r²SCAN+rVV10//rev-vdW-DF2 predicts that an adlayer of (CH3)3CN on Si-terminated hexagonal MoSi2(10-11) (1.78 nm² cell) (remark: not checked against measurements; the surface itself rearranges; at best metastable in rev-vdW-DF2; may be far too high, as forms that rebuild the surface were set aside) has a ΔEf per adsorbate at θ = 5.1 nm⁻² (ref. CH₄(g), NH₃(g), H₂(g)) of 3.52 eV.